Compound & Space group & Functional & Calculated least direct gap [eV] \\
\hline
Li3YBr4Cl2 & C2 & HSE06 & 5.35 \\
Hf$_3$Cl$_{10}$ & P-1 & r2SCAN+rVV10 & 1.23 \\
Cs3SbBr6 & Fm-3m & PBE & 2.87 \\
InBiSe$_3$ & R3m & r2SCAN & 1.24 \\